compound	system	method	Ta(central)–O(leaving) Wiberg index	IAO-derived charge of the tantalum center [e]	leaving O atom charge (IAO) [e]	Wiberg index for the partially formed Ta-O bond
first transition state (TS1) along the pathway by which H3PO4 breaks the Ta–O bond of TaO(OH)2-OTaO(OH)2 (a cluster representing Ta2O5) in water	no further explicit waters, etchant at 1 mol/L, a path on which the metal first binds the new group; at this point: Ta-O forms	ωB97M-V/SMD//B3LYP-D4	0.86	2.04	-0.81	0.03